DFT results

We ran r2SCAN+rVV10 on bis(cyclopentadienyl)dimethylhafnium adsorbed on a full inhibitor layer of butanal (bound by butanal → C4H7O* + ½ H2; 4.0 per nm²), less one molecule per cell, on clean tungsten (110) surface (in-plane cell area 1.48 nm²) and found that its min. d(H···H) between adsorbate and inhibitor is 2.09 angstrom, its precursor Hf height above the top non-hydrogen atom of the undisturbed layer is 1.5 angstrom and its Bader net charge of the adsorbate is -0.01 e.
When anatase-type TiO₂ with Te occupying 1 of the Ti sites in 8 formula units (stress-free, space group Cm, the ideal anatase cell's axes a ≤ b, single domain at 0 K and fixed strain) is calculated with r2SCAN+rVV10 with PBEsol's Born charges and ε∞ (remark: this method missed its lab check; functionals disagree on whether it's polar; the cell is polar, so this may be a frozen ferroelectric's response), the smallest principal value of the zero-frequency dielectric tensor is 25.1, the principal static dielectric constant ε2 (ε1 ≤ ε2 ≤ ε3) is 63.1 and the static relative permittivity εr (maximum principal value) is 65.5.